Simulation summary

LAK on r2SCAN geometries run on amorphous form of InGaZnO4, O atom (of a hydroxyl; neighbours Zn at 1.93 Å (which has 4 O), In at 2.08 Å (6 O); H at 0.986 Å; 0.99 Å from the defect) at interstitial H (charge +1; as a hydroxyl; nearest metals Zn at 2.5 Å, In at 2.6 Å, Ga at 3.0 Å, In at 3.0 Å and In at 3.2 Å) (remark: such values missed their lab check; a learned potential made the glass; includes a lasting rearrangement of the glass) finished: electric quadrupole coupling constant C_Q of the O-17 nucleus = 6.51 MHz, electric-field-gradient (EFG) asymmetry η = 0.64